CaAl2O4 (P21); HSE; theoretical minimum direct band gap: 6.12 eV
BiGeTe$_3$ (R-3); HSE; theoretical minimum direct band gap: 1.01 eV; theoretical fundamental gap including spin–orbit effects: 0.35 eV
PdB$_2$O$_4$ (I-42d); HSE; theoretical minimum direct band gap: 2.99 eV
K$_3$La(PO$_4$)$_2$ (P2$_1$/m); HSE; theoretical minimum direct band gap: 6.90 eV
tetragonal strontium molybdate; HSE; theoretical minimum direct band gap: 5.16 eV; theoretical fundamental gap including spin–orbit effects: 5.15 eV
double perovskite Cs$_2$AgAlBr$_6$ (Fm-3m); HSEsol; theoretical minimum direct band gap: 2.37 eV; mass density: 4.83 g/cc
RbLi₃Se₂ (C2/m); HSE; theoretical minimum direct band gap: 3.56 eV
dicalcium ruthenate (Ca$_2$RuO$_4$) (Pbca); HSE; theoretical minimum direct band gap: 2.08 eV; mass density: 4.58 g/cc; energy above the lowest-energy combination of other phases: -4 meV/atom
Nd$_3$BiO$_6$ (Ia-3); HSE (remark: 4f levels left out); theoretical minimum direct band gap: 3.52 eV
BiSbTe$_2$S (R3m); HSE06+D3; theoretical minimum direct band gap: 0.38 eV; theoretical fundamental gap including spin–orbit effects: 0.36 eV; mass density: 7.19 g/cc; energy above the lowest-energy combination of other phases: 4 meV/atom
Na$_3$SbTe$_3$ (P2$_1$3); r2SCANh; theoretical minimum direct band gap: 2.33 eV; theoretical fundamental gap including spin–orbit effects: 2.10 eV; mass density: 4.25 g/cc; energy above the lowest-energy combination of other phases: 3 meV/atom
CaNdMnTiO$_6$ (Pc); HSE (remark: 4f levels left out); theoretical minimum direct band gap: 2.40 eV
Sm$_3$ScO$_6$ (R-3); HSE (remark: 4f levels left out); theoretical minimum direct band gap: 5.99 eV
ScInTe3 (Cmc21); HSE; theoretical minimum direct band gap: 1.20 eV
BaNd$_2$NiO$_5$ (Immm); HSE (remark: 4f levels left out); theoretical minimum direct band gap: 3.67 eV
In$_5$P$_3$S$_3$ (Pmm2); HSE; theoretical minimum direct band gap: 1.73 eV
CuZn$_2$AlS$_4$ (I-42m); B3LYP; theoretical minimum direct band gap: 3.13 eV; mass density: 3.61 g/cc; energy above the lowest-energy combination of other phases: 1 meV/atom
magnesium orthotellurate (Mg$_3$TeO$_6$) (R3); r2SCAN+rVV10; theoretical minimum direct band gap: 4.10 eV
terbium niobate (TbNbO$_4$) (P2/c); HSE (remark: 4f levels left out); theoretical minimum direct band gap: 5.33 eV; theoretical fundamental gap including spin–orbit effects: 4.95 eV
Ga$_3$O$_3$(PO$_4$) (R3m); HSE; theoretical minimum direct band gap: 5.39 eV; mass density: 4.79 g/cc; energy above the lowest-energy combination of other phases: 10 meV/atom [expt.: density 4.807 g/cm³ (single crystal, 293 K, X-ray density, single-crystal XRD)]
Li$_4$ZrTiN$_4$ (P-3m1); HSE; theoretical minimum direct band gap: 2.46 eV; theoretical fundamental gap including spin–orbit effects: 2.13 eV
Ba$_6$PtTi$_5$O$_{18}$ (P3m1); HSE; theoretical minimum direct band gap: 3.65 eV; theoretical fundamental gap including spin–orbit effects: 3.30 eV
Tl$_2$TiO$_3$ (Pnma); HSE; theoretical minimum direct band gap: 1.26 eV; theoretical fundamental gap including spin–orbit effects: 1.04 eV
La$_2$PtO$_4$ (Cmce); HSE; theoretical minimum direct band gap: 1.95 eV